P-62m TaN(10-11) on I41/a SrWO4(001) / r²SCAN+rVV10 / minimum distance across the interface d_min: 2.04 Å / interface dipole Δ: 1.05 eV
AlAs0.125P0.875/Al0.0625Ga0.9375As on In0.25Al0.75P(001) / HSE06 + spin-orbit coupling / barrier height for electrons going from AlAs0.125P0.875 to Al0.0625Ga0.9375As: 0.435 eV / barrier height for holes going from AlAs0.125P0.875 to Al0.0625Ga0.9375As: -1.003 eV / computed energy gap of AlAs0.125P0.875: 2.016 eV / computed energy gap of Al0.0625Ga0.9375As: 1.448 eV
orthorhombic PdF4 (100)/tetragonal CdAs2 (100) interface / r²SCAN+rVV10 with HSE06 band edges / barrier height for holes going from PdF4 to CdAs2: -1.93 eV / barrier height for electrons going from CdAs2 to PdF4: 0.12 eV
Im-3m W(110) on Cmce BaB2Se6(001) / r²SCAN+rVV10 / minimum distance across the interface d_min: 2.48 Å / interface dipole Δ: -0.12 eV
Pmmn CuTe(001) on Pnma GeSe(100) / r²SCAN+rVV10 / minimum distance across the interface d_min: 3.48 Å / interface dipole Δ: -0.25 eV
Si0.40625Ge0.59375/Si on Si0.75Ge0.25(001) / HSE06 + spin-orbit coupling / barrier height for electrons going from Si0.40625Ge0.59375 to Si: -0.367 eV / barrier height for holes going from Si0.40625Ge0.59375 to Si: 0.495 eV / computed energy gap of Si0.40625Ge0.59375: 0.834 eV / computed energy gap of Si: 0.961 eV
junction between Ge and AlAsP (12.5% P), (110) orientation, at the in-plane lattice constant of GaAs / HSE06 + spin-orbit coupling / barrier height for holes going from Ge to AlAs0.875P0.125: 1.310 eV / computed energy gap of Ge: 0.711 eV / computed energy gap of AlAs0.875P0.125: 1.987 eV
ZnO (0001)/TiH2 interface / r2SCAN meta-GGA / interfacial energy: -2.48 J m⁻²
AlP (001)/HfPt3 interface / r2SCAN meta-GGA / interfacial energy: 0.95 J m⁻²
junction between InAlP (68.75% In) and AlAsSb (37.5% Sb), (001) orientation, at the in-plane lattice constant of InP / HSE06 + spin-orbit coupling / barrier height for electrons going from In0.6875Al0.3125P to AlAs0.625Sb0.375: 0.127 eV / barrier height for holes going from In0.6875Al0.3125P to AlAs0.625Sb0.375: -0.439 eV / computed energy gap of In0.6875Al0.3125P: 1.835 eV / computed energy gap of AlAs0.625Sb0.375: 1.523 eV
IrSi on diamond(111) / r²SCAN with HSE06 band edges (remark: this method failed its lab check) / Schottky barrier height for electrons: 4.59 eV / Schottky barrier height for holes: 0.71 eV
I-42d CuInSe2(110) on P-4m2 InGaP2(112) [zincblende (110)], fit 2 / r²SCAN+rVV10 with HSE06 band edges (remark: not checked against measurements) / barrier height for holes going from CuInSe2 to InGaP2: 0.13 eV / barrier height for electrons going from InGaP2 to CuInSe2: -0.91 eV
Al-for-In substitution at the TiN/InP interface, TiN(001) ∥ InP(001), areal density 1.43 × 10¹⁴ cm⁻² / r2SCAN meta-GGA (remark: the Fermi level reaches a band edge; an idealized interface; this method failed its lab check on Si and Ge) / change in the conduction-band Schottky barrier with dopant segregation (doped − undoped): 0.02 eV
ZrSi2 on Si(001), with segregated H / r2SCAN meta-GGA / interfacial energy: 1.00 J m⁻²
1L-MoO3/1L-ZrSSe / r²SCAN+rVV10 with HSE06 band edges (remark: unreliable, as it has next to no gap; this method failed a lab check: barrier for holes) / barrier height for holes going from ZrSSe to MoO3: 2.513 eV
4H-SiC (0001)/FeB4 interface / r2SCAN meta-GGA / interfacial energy: 2.04 J m⁻²